DFT results

Hf₂TiN (hafnium titanium nitride) (P6₃/mmc), (10-13) surface / r²SCAN / vacuum work function 4.1 eV
intermetallic Ti₃Sn(111) slab (Pm-3n) / r²SCAN / vacuum work function 3.8 eV
intermetallic Zr₄Ir(210) slab (I4/m) / r²SCAN / vacuum work function 4.0 eV
Mn5Fe2 (C2/c), (100) surface / r²SCAN / vacuum work function 3.5 eV
Y₃Zr₂N₄ (yttrium zirconium nitride) (P-3m1), (02-27) surface / GGA-PBEsol / vacuum work function 2.6 eV
Sc₆Zr₂N (scandium zirconium nitride) (C2/c), (241) surface / r²SCAN / vacuum work function 3.4 eV
intermetallic RhZn₆(221) slab (Cmmm) / r²SCAN+rVV10 / vacuum work function 4.6 eV
intermetallic HfAu₂(110) slab (I4/mmm) / r²SCAN / vacuum work function 4.5 eV
SrRhBi2 (Immm), (001) surface / r²SCAN+rVV10 / vacuum work function 2.7 eV
Sc₄C₃ (scandium carbide) (I-43d), (100) surface / r²SCAN / vacuum work function 2.5 eV
intermetallic Fe₃Al₈(201) slab (C2/c) / r²SCAN / vacuum work function 4.4 eV
La3Ge2Cl (Immm), (103) surface / r²SCAN / vacuum work function 3.2 eV
D019 MoRh₃(10-10) slab / r²SCAN / vacuum work function 4.8 eV
intermetallic CaPtCd(112) slab (Pnma) / r²SCAN / vacuum work function 3.6 eV
Sc₂GeSe(001) slab (I4₁/amd) / r²SCAN / vacuum work function 4.1 eV
LuNi₄As₂ (lutetium nickel arsenide) (P4₂/mnm), (301) surface, nonmagnetic calculation / r²SCAN / vacuum work function 4.2 eV
Nb₂WSi₂ (niobium tungsten silicide) (P4/mbm), (221) surface / r²SCAN / vacuum work function 4.4 eV
V₃CAs(130) slab (Cmcm) / r²SCAN / vacuum work function 4.3 eV
Y₂HgTe (yttrium mercury telluride) (Cmcm), (010) surface / r²SCAN / vacuum work function 3.3 eV
intermetallic CaAg₃Ga₂(100) slab (Cmmm) / r²SCAN / vacuum work function 4.0 eV
Fe₃Al₂Si₄ (iron aluminum silicide) (Cmcm), (112) surface, nonmagnetic calculation / r²SCAN / vacuum work function 4.5 eV
La4C5Cl2 (C2/m), (312) surface / r²SCAN / vacuum work function 2.0 eV
La₃Rh₄P₄ (lanthanum rhodium phosphide) (Immm), (001) surface / r²SCAN / vacuum work function 2.1 eV
intermetallic Li₄SrPt(101) slab (Pmma) / r²SCAN / vacuum work function 2.7 eV